First-principles data

Calculations on an O-O dimer formed by self-trapped holes (peroxide, defect charge +2) in a-InGaZnO4 prepared at a cooling rate of 270 K/ps (on atoms within a few Å of an O site at the top of the valence band, originally bonded to Zn at 1.95 Å, In at 2.10 Å, Ga at 2.12 Å, Ga at 2.13 Å) with DFT-r2SCAN (remark: a learned potential made the glass; not checked against measurements, and a related check on crystals missed; one site in one model; includes a lasting rearrangement of the glass; the holes would rather be in the valence band) yield a transition level below conduction band (+2/0) of 1.44 eV and a transition level above valence band (+2/0) of -0.12 eV.
Calculations on F occupying the oxygen site in amorphous 2:3:1 In-Ga-Zn oxide (at an O site originally bonded to Ga at 1.86 Å, Zn at 2.05 Å, In at 2.10 Å, In at 2.30 Å) with HSE06 (relaxed in HSE06) (remark: a learned potential made the glass; not checked against measurements; one site in one model) yield a transition level below conduction band (+1/-1) of -1.09 eV.
With HISS, we obtain for oxygen vacancy in amorphous In–Zn–O (In:Zn = 2:1) (168-atom sample no. 4) (remark: a learned potential made the glass; not checked against measurements) a transition level below conduction band (+2/0, between each charge's most stable site) of -0.47 eV.
Calculations on N on O's site in amorphous In-Ga-Zn oxide (In:Ga:Zn = 1:1:4) (at an O site originally bonded to Zn at 1.90 Å, Zn at 1.91 Å, In at 2.07 Å) with DFT-HSE06 (remark: a learned potential made the glass; not checked against measurements, and a related check on crystals missed; a single hole may be bound too weakly; one site in one model; may include the glass's own relaxation) yield a transition level below conduction band (0/-1) of 0.73 eV and a transition level above valence band (0/-1) of 1.68 eV.
With HISS, we obtain for Cl on O's site in amorphous Ga-Zn oxide (Ga:Zn = 1:5) (at an O site originally bonded to Ga at 1.80 Å, Ga at 1.82 Å, Zn at 1.96 Å) (remark: a learned potential made the glass; not checked against measurements; one site in one model; the ion has left its site, so it's more like an interstitial near a neutral vacancy; includes a lasting rearrangement of the glass) a transition level below conduction band (+1/-1) of 0.46 eV.
With DFT-HSE06, we obtain for nitrogen incorporated in place of oxygen in an amorphous In-Ga-O network (In-to-Ga ratio of 1 to 2) (at an O site originally bonded to Ga at 1.79 Å, Ga at 1.83 Å) (remark: a learned potential made the glass; not checked against measurements, and a related check on crystals missed; a single hole may be bound too weakly; one site in one model) a transition level below conduction band (+1/0) of 0.80 eV, a transition level below conduction band (0/-1) of 1.00 eV, a transition level above valence band (+1/0) of 2.23 eV and a transition level above valence band (0/-1) of 2.03 eV.
Calculations on O at an interstitial site in amorphous In-Ga-Zn oxide (In:Ga:Zn = 5:1:6 at. ratio) (at a site where it rests at charge 0 as a peroxide ion, with O bonded to Zn at 2.05 Å, Zn at 2.16 Å, In at 2.22 Å, and O bonded to Zn at 1.94 Å, Zn at 2.24 Å, In at 2.32 Å, Zn at 2.46 Å) with DD-PBE0 (remark: a learned potential made the glass; not checked against measurements, and a related check on crystals missed; a single hole may be bound too weakly; one site in one model) yield a transition level below conduction band (0/-1) of 0.50 eV, a transition level below conduction band (-1/-2) of 1.51 eV, a transition level above valence band (0/-1) of 2.35 eV and a transition level above valence band (-1/-2) of 1.34 eV.
With DD-PBE0, we obtain for nitrogen incorporated in place of oxygen in an amorphous In-Ga-O network (In-to-Ga ratio of 3 to 1) (at an O site originally bonded to Ga at 1.89 Å, Ga at 1.98 Å, In at 2.15 Å, In at 2.45 Å) (remark: a learned potential made the glass; not checked against measurements, and a related check on crystals missed; a single hole may be bound too weakly; one site in one model) a transition level below conduction band (+1/0) of 0.25 eV, a transition level below conduction band (0/-1) of 1.02 eV, a transition level above valence band (+1/0) of 2.75 eV and a transition level above valence band (0/-1) of 1.98 eV.
With HISS, we obtain for F on O's site in amorphous In-Ga-Zn oxide (In:Ga:Zn = 3:1:2) (at an O site originally bonded to In at 2.09 Å, In at 2.10 Å, In at 2.15 Å) (remark: a learned potential made the glass; not checked against measurements; one site in one model; in a larger cell the conduction band may take its electrons; includes a lasting rearrangement of the glass) a transition level below conduction band (+1/-1) of -0.41 eV.
Calculations on interstitial O2 in a-InGaZnO with In:Ga:Zn = 1:2:1 (at a site beside a void where it rests at charge 0 as a triplet O2 molecule, with O bonded to Zn at 2.37 Å, and O bonded to no metal) with HISS (remark: a learned potential made the glass; not checked against measurements, and a related check on crystals missed; one site in one model; includes a lasting rearrangement of the glass) yield a transition level below conduction band (0/-2) of 1.13 eV, a transition level below conduction band (0/-1) of 1.10 eV and a transition level below conduction band (-1/-2) of 1.17 eV.
Calculations on bismuth adatom on free-standing monolayer hexagonal BN with r²SCAN+rVV10 (remark: the conduction band edge is a weakly bound state; such values missed their lab check) yield a transition level below conduction band (+1/0) of 5.09 eV and a transition level below conduction band (0/-1) of 0.78 eV.
Calculations on interstitial O2 in amorphous Ga-Zn-O (Ga:Zn = 2:1) (at a site beside a void where it rests at charge 0 as a triplet O2 molecule, with O bonded to Zn at 2.34 Å, and O bonded to no metal) with HISS (remark: a learned potential made the glass; not checked against measurements, and a related check on crystals missed; one site in one model; includes a lasting rearrangement of the glass) yield a transition level below conduction band (0/-2) of 1.29 eV and a transition level below conduction band (0/-1) of 1.65 eV.
With DFT-HSE06, we obtain for interstitial O in amorphous In-Ga oxide (In:Ga = 2:1) (at a site where it rests at charge 0 as a peroxide ion, with O bonded to Ga at 1.88 Å, In at 2.39 Å, and O bonded to Ga at 1.90 Å, In at 2.23 Å) (remark: a learned potential made the glass; not checked against measurements, and a related check on crystals missed; a single hole may be bound too weakly; one site in one model; a lower form of another sort isn't counted) a transition level below conduction band (0/-1) of 0.14 eV, a transition level below conduction band (-1/-2) of 1.36 eV, a transition level above valence band (0/-1) of 1.98 eV and a transition level above valence band (-1/-2) of 0.77 eV.
Calculations on a-Ga2O3 containing one V_O (mean over 25 sites with 3 Ga around the O site) with DFT-HSE06 (remark: a learned potential made the glass; not checked against measurements; the RPA puts such levels lower in energy) yield a transition level below conduction band (+2/0, with both charges kept at one site) of 0.78 eV.
With DD-PBE0, we obtain for V_O in amorphous In-Ga-Zn-O (In:Ga:Zn = 1:4:1 at. ratio) (174-atom sample no. 8) (remark: a learned potential made the glass; not checked against measurements) a transition level below conduction band (+2/0, between each charge's most stable site) of 0.56 eV.
Calculations on N on O's site in amorphous In-Ga oxide (In:Ga = 1:1) (at an O site originally bonded to Ga at 1.85 Å, Ga at 1.88 Å, Ga at 2.04 Å) with DFT-HSE06 (remark: a learned potential made the glass; not checked against measurements, and a related check on crystals missed; a single hole may be bound too weakly; one site in one model) yield a transition level below conduction band (+1/0) of 0.15 eV, a transition level below conduction band (0/-1) of 0.75 eV, a transition level above valence band (+1/0) of 2.62 eV and a transition level above valence band (0/-1) of 2.02 eV.
Calculations on interstitial O2 in a-InGaZnO with In:Ga:Zn = 2:1:1 (at a site beside a void where it rests at charge 0 as a triplet O2 molecule, with O bonded to In at 2.61 Å, and O bonded to Zn at 2.30 Å) with HISS (remark: a learned potential made the glass; not checked against measurements, and a related check on crystals missed; one site in one model; includes a lasting rearrangement of the glass) yield a transition level below conduction band (0/-2) of 1.26 eV, a transition level below conduction band (0/-1) of 1.48 eV and a transition level below conduction band (-1/-2) of 1.03 eV.
With HSE06 (relaxed in HSE06), we obtain for F occupying the oxygen site in amorphous 1:3:2 In-Ga-Zn oxide (at an O site originally bonded to Ga at 1.86 Å, Ga at 1.87 Å, Ga at 2.19 Å, In at 2.30 Å) (remark: a learned potential made the glass; not checked against measurements; one site in one model; the ion has left its site, so it's more like an interstitial near a neutral vacancy) a transition level below conduction band (+1/-1) of -0.13 eV.
Calculations on H at an interstitial site in amorphous In-Ga-Zn oxide (In:Ga:Zn = 5:1:3 at. ratio) (168-atom sample no. 1) with HSE06 (relaxed in HSE06) (remark: a learned potential made the glass; not checked against measurements; the RPA puts such levels lower in energy) yield a transition level below conduction band (+1/-1, between each charge's most stable site, counting only the hydride at -1) of -0.91 eV and a transition level below conduction band (+1/-1, between each charge's most stable site) of -0.91 eV.
Calculations on N on O's site in amorphous In-Zn oxide (In:Zn = 1:1) (at an O site originally bonded to Zn at 1.87 Å, Zn at 1.95 Å, In at 2.03 Å) with HISS (remark: a learned potential made the glass; not checked against measurements, and a related check on crystals missed; a single hole may be bound too weakly; one site in one model) yield a transition level below conduction band (+1/0) of 1.16 eV, a transition level below conduction band (0/-1) of 0.53 eV, a transition level above valence band (+1/0) of 1.79 eV and a transition level above valence band (0/-1) of 2.42 eV.
Calculations on interstitial O in amorphous In-Ga oxide (In:Ga = 1:5) (at a site where it rests at charge 0 as a peroxide ion, with O bonded to Ga at 1.97 Å, Ga at 2.01 Å, and O bonded to Ga at 1.92 Å, Ga at 2.02 Å) with HISS (remark: a learned potential made the glass; not checked against measurements, and a related check on crystals missed; one site in one model) yield a transition level below conduction band (0/-2) of 1.77 eV and a transition level above valence band (0/-2) of 2.27 eV.
Calculations on N occupying the oxygen site in amorphous 3:1:1 In-Ga-Zn oxide (at an O site originally bonded to Zn at 1.96 Å, Zn at 2.06 Å, In at 2.08 Å, Zn at 2.14 Å) with DD-PBE0 (remark: a learned potential made the glass; not checked against measurements, and a related check on crystals missed; a single hole may be bound too weakly; one site in one model) yield a transition level below conduction band (+1/0) of 0.84 eV, a transition level below conduction band (0/-1) of 0.42 eV, a transition level above valence band (+1/0) of 2.34 eV and a transition level above valence band (0/-1) of 2.76 eV.
Calculations on F occupying the oxygen site in amorphous 4:2:3 In-Ga-Zn oxide (at an O site originally bonded to Ga at 1.83 Å, Zn at 2.03 Å, In at 2.18 Å) with DFT-HSE06 (remark: a learned potential made the glass; not checked against measurements; one site in one model) yield a transition level below conduction band (+1/-1) of -1.10 eV.
With DFT-r2SCAN, we obtain for H at an interstitial site in amorphous In-Ga-Zn oxide (In:Ga:Zn = 3:2:1 at. ratio) (174-atom sample no. 1) (remark: a learned potential made the glass; not checked against measurements; the RPA puts such levels lower in energy) a transition level below conduction band (+1/-1, between each charge's most stable site, counting only the hydride at -1) of -1.06 eV and a transition level below conduction band (+1/-1, between each charge's most stable site) of -0.68 eV.
With DFT-HSE06, we obtain for interstitial H in amorphous In-Ga-Zn oxide (In:Ga:Zn = 10:1:1) (mean over sites) (remark: a learned potential made the glass; not checked against measurements; the RPA puts such levels lower in energy; some of its traps are shallow in r2SCAN, and may ionise in a larger cell) a transition level below conduction band (+1/-1) of -1.13 eV and a transition level below conduction band (+1/-1, after any downhill hop at each charge) of -1.13 eV.
With HISS, we obtain for interstitial O in amorphous Ga-Zn oxide (Ga:Zn = 5:1) (at a site where it rests at charge 0 as a peroxide ion, with O bonded to Ga at 2.00 Å, Zn at 2.32 Å, and O bonded to Ga at 1.89 Å, Ga at 1.93 Å) (remark: a learned potential made the glass; not checked against measurements, and a related check on crystals missed; one site in one model) a transition level below conduction band (0/-2) of 2.20 eV and a transition level above valence band (0/-2) of 2.06 eV.
With DD-PBE0, we obtain for fluorine incorporated in place of oxygen in an amorphous In-Zn-O network (In-to-Zn ratio of 1 to 5) (at an O site originally bonded to Zn at 1.95 Å, Zn at 1.96 Å, Zn at 1.96 Å, Zn at 2.01 Å) (remark: a learned potential made the glass; not checked against measurements; one site in one model; includes a lasting rearrangement of the glass) a transition level below conduction band (+1/-1) of -1.05 eV.
With DFT-r2SCAN, we obtain for N occupying the oxygen site in amorphous 2:2:1 In-Ga-Zn oxide (at an O site originally bonded to Ga at 1.83 Å, Ga at 1.87 Å, In at 2.19 Å) (remark: a learned potential made the glass; not checked against measurements, and a related check on crystals missed; a single hole may be bound too weakly; one site in one model) a transition level below conduction band (+1/0) of 0.71 eV, a transition level below conduction band (0/-1) of 0.41 eV, a transition level above valence band (+1/0) of 0.76 eV and a transition level above valence band (0/-1) of 1.07 eV.
Calculations on O at an interstitial site in amorphous In-Ga-Zn oxide (In:Ga:Zn = 2:1:2 at. ratio) (at a site where it rests at charge 0 as a peroxide ion, with O bonded to Zn at 1.99 Å, Zn at 1.99 Å, and O bonded to Zn at 1.96 Å, In at 2.24 Å) with HSE06 (relaxed in HSE06) (remark: a learned potential made the glass; not checked against measurements, and a related check on crystals missed; one site in one model; a lower form of another sort isn't counted; the glass itself moved as HSE06 relaxed it) yield a transition level below conduction band (0/-1) of -0.05 eV and a transition level above valence band (0/-1) of 2.48 eV.
With DFT-r2SCAN, we obtain for a peroxide center from intrinsic hole trapping (q = +2) in amorphous indium-gallium-zinc oxide with a metal atom ratio of 2:1:3 (on atoms within a few Å of an O site at the top of the valence band, originally bonded to Zn at 1.88 Å, Zn at 1.91 Å, Zn at 1.93 Å, Zn at 1.99 Å) (remark: a learned potential made the glass; not checked against measurements, and a related check on crystals missed; one site in one model; the holes would rather be in the valence band) a transition level below conduction band (+2/0) of 1.15 eV and a transition level above valence band (+2/0) of -0.14 eV.